{"formula": "NaPaI₄", "sg": "C2/m, #12", "xc": "r²SCAN+rVV10", "shortest Pa–I distance [Å]": 3.08, "shortest Na–I distance [Å]": 3.13}
{"formula": "ScGeTaO6", "sg": "P42nm", "xc": "DFT-r2SCAN", "Ge NQCC (absolute value) [MHz]": 15.5, "frequency of the uppermost Ge NQR line [MHz]": 2.53, "electric field gradient Vzz at Ta [×10²¹ V/m²]": -12.7, "EFG asymmetry parameter η at the Ta site": 0.55, "Ta NQCC (absolute value) [MHz]": 971, "frequency of the uppermost Ta NQR line [MHz]": 201}
{"formula": "K₂HgTiS₄", "sg": "I4̄, #82", "xc": "DFT-HSE06", "theoretical smallest direct band-gap energy Eg,dir [eV]": 2.07, "theoretical electronic band gap Eg with SOC included [eV]": 1.99, "theoretical SOC-corrected minimum direct gap [eV]": 2.06}
{"formula": "AlZrBr₇", "sg": "Pc, #7", "xc": "r²SCAN+rVV10", "average net Bader charge per Al atom [e]": 2.36, "average net Bader charge per Zr atom [e]": 2.20, "average net Bader charge per Br atom [e]": -0.65}
{"formula": "Sc₄RhZnGa₂", "sg": "R3̄m, #166", "xc": "DFT-r2SCAN", "electric field gradient Vzz at Ga [×10²¹ V/m²]": 0.62, "EFG asymmetry parameter η at the Ga site": 0.00, "Ga NQCC (absolute value) [MHz]": 2.58, "frequency of the uppermost Ga NQR line [MHz]": 1.29}
{"formula": "Fe13O15", "sg": "P-1", "xc": "r²SCAN+U", "bulk-to-shear modulus ratio": 2.31, "longitudinal wave speed cL [km s⁻¹]": 6.69, "shear-wave speed cs [km s⁻¹]": 3.51, "Debye sound velocity vD [km s⁻¹]": 3.92, "Debye characteristic temperature [K]": 532, "minimal lattice thermal conductivity (k_min) [W/m·K]": 1.6}
{"formula": "Na₈P₈O₂₄·6H₂O", "sg": "P1̄, #2", "xc": "DFT-r2SCAN", "stiffness coefficient c11 [GPa]": 76.8, "stiffness coefficient c12 [GPa]": 19.5, "stiffness coefficient c13 [GPa]": 16.6, "stiffness coefficient c22 [GPa]": 54.4, "stiffness coefficient c23 [GPa]": 21.9, "stiffness coefficient c33 [GPa]": 58.5}
{"formula": "Cd₂Fe₃O₈", "sg": "C2, #5", "xc": "r²SCAN+U", "depth of the other spin channel's band edge below the valence band maximum [eV]": 0.02, "energy separation between the spin-up and spin-down conduction band minima [eV]": 1.01}
{"formula": "V₆FeCo", "sg": "P4/mmm, #123", "xc": "DFT-r2SCAN", "formation enthalpy [eV atom⁻¹]": -0.07}
{"formula": "Na3LiCrSbO6", "sg": "C2", "xc": "r²SCAN+U", "density of states effective mass for electrons [m_e]": 0.54, "electron effective density of states (Nc) at room temperature [cm^-3]": 9.9e+18, "splitting between the lowest CB and the next like-spin CB [eV]": 0.59, "valence-band hole effective mass [m_e]": 9.2, "effective hole mass for density of states calculations [m_e]": 12, "effective valence band density of states (300 K) [cm^-3]": 1e+21}
{"formula": "CdSn2S3", "sg": "Imm2", "xc": "r²SCAN+rVV10", "in-plane electron mass [m_e]": 0.52, "density of states effective mass for electrons [m_e]": 0.33, "electron effective density of states (Nc) at room temperature [cm^-3]": 4.9e+18, "energy separation to the next conduction band [eV]": 2.35, "valence-band hole effective mass [m_e]": 0.60, "in-plane hole effective mass [m_e]": 0.45}
{"formula": "CmClF₂", "sg": "Cmcm, #63", "xc": "DFT-r2SCAN", "total magnetic moment [μB per formula unit]": 7, "saturation magnetization [T]": 1.18}
{"formula": "MgIn₆Ga", "sg": "P4/mmm, #123", "xc": "DFT-r2SCAN", "PDOS(EF) of indium 5s orbitals per eV per atom of In": 0.11, "PDOS(EF) of indium 5p orbitals per eV per atom of In": 0.25, "PDOS(EF) of gallium 4s orbitals per eV per atom of Ga": 0.10, "PDOS(EF) of gallium 4p orbitals per eV per atom of Ga": 0.23}
{"formula": "MnCrTe₃", "sg": "R3̄, #148", "xc": "r²SCAN+rVV10", "average volume of manganese atoms by Bader partitioning [Å3]": 13.1, "average volume of chromium atoms by Bader partitioning [Å3]": 12.5, "average volume of tellurium atoms by Bader partitioning [Å3]": 34.4}
{"formula": "ZrFe₄In", "sg": "F4̄3m, #216", "xc": "DFT-r2SCAN", "unscreened Drude plasma energy [eV]": 2.79, "lowest plasmon energy ħω_pl [eV]": 14.94, "solar absorptivity of the opaque material [%]": 41, "daylight transmittance of a 10 nm film [%]": 23, "mean imaginary dielectric constant ε₂ due to interband transitions at wavelengths of 800 to 2500 nm": 51}
{"formula": "Sc₆Ni₂Al", "sg": "Immm, #71", "xc": "DFT-r2SCAN", "average net Bader charge per Sc atom [e]": 1.12, "average net Bader charge per Ni atom [e]": -2.18, "average net Bader charge per Al atom [e]": -2.37}